## ordered NbW₀.₂Mo₀.₈ (101) (#123), 6.3 Å film
GGA-PBEsol results
calculated energy gap: 0.00 eV

## ZrMoN (100) (#129), 6.4 Å film
HSE results
calculated energy gap: 0.00 eV